Computed values

Compound  Case  Theory  Remark  Result
Rh(C2H5)(PF3)2* dissociation into Rh(PF3)2* and C2H5* on the Al/Rh-terminated RhAl(110) surface  -  r²SCAN+rVV10//rev-vdW-DF2  the same calculation in rev-vdW-DF2 missed its lab check  forward activation barrier from the adsorbed reactant 0.31 eV
(101) surface of α-cristobalite SiO2 with a single-silanol density of 4.9 nm⁻²  C atom (in C9H16HfN2; bonded to 3 H and N; one of 3 alike) of the adsorbed product of the step O-Hf(C5H5)(NMe2)2* + H → O-Hf(C5H5)(NMe2)(NMeCH2)* + H2 (earlier: HfCp(NMe2)3 binds at O-H and loses NMe2 as HNMe2), surface coverage 0.61 nm⁻²  r²SCAN ΔSCF on r²SCAN+rVV10 geometries  not checked against measurements; the product may have lower forms  shift in C 1s core-electron binding energy (CEBE) from C coordinated to 3 H and one N in an isolated HfCp(NMe2)3 molecule 0.35 eV; C 1s core-level shift in the initial-state approximation, referenced to C bonded to 3 H and N in gaseous tris(dimethylamido)cyclopentadienylhafnium 0.82 eV; final-state term of ΔE_B(C 1s) relative to C bonded to 3 H and N in gaseous Hf(C5H5)(NMe2)3 -0.47 eV
N vacancy near the interface of pseudomorphic Al0.25Ga0.75N on GaN(0001)  1.6 Å into the Al0.25Ga0.75N from interface 2, the N face, (000-1), of GaN against Al0.25Ga0.75N, at a site bonded to 1 Al + 3 Ga  TASK  one site in one model; a metastable level in HSE06; the same calculation in HSE06 missed its lab check  E(+3/+2) − E_V, with E_V of GaN 0.01 eV
amorphous In-Ga-Zn oxide (In:Ga:Zn = 4:2:3)  In atom (with a share of the trapped electrons; neighbours O at 2.08, 2.11 and 2.13 Å; nearest metal Zn at 2.63 Å; 3.43 Å from the defect) at interstitial H (charge -1; as a hydroxyl; nearest metals Zn at 2.3 Å, Zn at 2.3 Å, Zn at 2.5 Å, In at 2.7 Å and In at 3.1 Å)  LAK on r²SCAN geometries  such values missed their lab check, which had only other elements; a learned potential made the glass; it may ionize in a larger cell; metals trap two of the electrons, and in HSE06 such forms are almost never as stable as charge +1  ¹¹⁵In quadrupole coupling C_Q (eQV_zz/h) 172 MHz; quadrupolar asymmetry 0.89